Computed values

Si-doped Σ9 (221)[1-10] symmetric tilt grain boundary in fcc Rh, sitting substitutionally on Rh positions, solute excess counted as 1.15 solute atoms per nm²; LAK + Landauer transport (remark: the same calculation in r2SCAN missed its lab check on pure metals' clean boundaries; may not be converged); solute contribution to the specific grain boundary resistance: 0.037 fΩ m²; RA product: 0.434 fΩ m²; mean probability of electron backscattering at the interface: 49.7 %; Landauer conductance per unit cross-sectional area: 1.144 ×10¹⁵ S/m²